With DFT-LDA, we obtain for Mn3GaVSe8 [R3m] a D(E) averaged from about 0.4 eV below to about 0.4 eV above EF of 0.521 states/eV per atom, a spin polarization near the Fermi level of -39.39 % and a largest atomic spin magnetic moment of 1.893 μB.
Calculations on AuRhS2 [#194] with DFT (PBEsol) yield a C13 of 101.5 GPa, a C33 of 329.0 GPa, a C44 of 18.41 GPa, an isotropic Poisson ratio (VRH) of 0.372, an aggregate compressional wave velocity VP of 4.479 km s⁻¹ and a polycrystalline transverse sound velocity of 2.023 km s⁻¹.
With PBE+U, we obtain for Fe2As2O7 [#12] a net spin moment of 0.0 μB per atom.
Calculations on Ir3Pt2Ag [#8] with SevenNet-0 (machine-learned potential) (remark: without LO-TO splitting) yield an ω_max(Γ) of 169 cm-1.
With SevenNet-0 (machine-learned potential), we obtain for PbSnBeSe3 [#11] a frequency of the lowest Γ-point optical mode (negative values denote imaginary frequencies) of 27.71 cm-1.
Calculations on hafnon (hafnium orthosilicate) (under uniaxial strain of -1% in the [001] direction) with HSE06 hybrid DFT (remark: doubtful: the k-points may have missed a band edge, or a crossing of bands) yield a calculated lowest direct bandgap of 7.664 eV.
With r2SCAN meta-GGA, we obtain for In2Ga2GeO8 [#12] (under biaxial strain of -3% in the (001) plane, other dimensions fixed) (remark: doubtful) a hole effective mass (harmonic mean over directions) of 4.168 mₑ.
With DFT (PBEsol), we obtain for Sc3InN4 [Pm-3m] (+1% biaxial strain in the (001) plane) a calculated lowest direct bandgap of 0.593 eV.
With r2SCAN meta-GGA, we obtain for SrPO3 [#139] a median energy of optical excitations of 7.358 eV.
Calculations on Rb4AuH3 [#69] (with the lattice vectors of Cs4AuH3) with r2SCAN50 yield a calculated bandgap energy of 5.3 eV.
Calculations on Hf4NbGa3 [#139] with MACE-MPA-0 (machine-learned potential) yield a formation enthalpy of -0.3 eV per atom.
With r2SCAN meta-GGA, we obtain for Mg4WTe3O16 [#5] ((001) biaxial strain, ε = -2%) an average volume per atom of 11 Å^3/atom.